DFT (r2SCAN) predicts that a Ga atom (bonded to 6 O; 3.71 Å from the defect) at an O vacancy holding two H (charge +2; as one H on metal and a hydroxyl; the missing O was bonded to 2 In and 1 Ga; nearest metals Ga at 1.9 Å, In at 2.7 Å, Ga at 3.0 Å, Ga at 3.2 Å and In at 3.4 Å) in amorphous In-Ga oxide (In:Ga = 1:2) (remark: not checked against measurements; a learned potential made the glass; without the cell's charged background, about 0.2 eV higher per unit of positive charge; with the core hole its sign may differ) has an initial-state Ga 1s binding-energy shift (relative to its element's mean in the defect-free film) of -0.28 eV and an initial-state Ga 1s binding-energy shift (relative to the same atom without the defect) of -0.15 eV.
DFT (r2SCAN) gives a Ga atom (bonded to 5 O; 2.84 Å from the defect) at an O vacancy (charge +2; the missing O was bonded to 3 Ga; nearest metals Ga at 2.0 Å, Ga at 2.0 Å, Ga at 2.3 Å, Ga at 2.8 Å and Ga at 3.0 Å) in a-In-Ga-O (cation ratio In:Ga = 1:5) (remark: not checked against measurements; a learned potential made the glass; without the cell's charged background, about 0.2 eV higher per unit of positive charge; with the core hole its sign may differ) an initial-state Ga 1s binding-energy shift (relative to its element's mean in the defect-free film) of 0.56 eV and an initial-state Ga 1s binding-energy shift (relative to the same atom without the defect) of 0.26 eV.